First-principles data

- InGeSbO6 (space group P4_2nm): r²SCAN average Bader charge of In 2.05 e, average Bader charge of Ge 2.58 e, average Bader charge of Sb 3.09 e, average Bader charge of O -1.29 e
- C7H6CuN4 (space group Cmcm): r2SCAN+rVV10 average Bader charge of Cu 1.08 e, average Bader charge of C 0.26 e, average Bader charge of N -0.81 e, average Bader charge of H 0.06 e
- C12H8N4O14Pr2 (space group C2/c): r2SCAN+rVV10 average Bader charge of Pr 2.38 e, average Bader charge of C 1.22 e, average Bader charge of O -1.28 e, average Bader charge of N -1.32 e, average Bader charge of H 0.49 e
- PtPoBr2 (space group P2_1/m): r2SCAN+rVV10 average Bader charge of Pt -0.24 e, average Bader charge of Po 1.02 e, average Bader charge of Br -0.39 e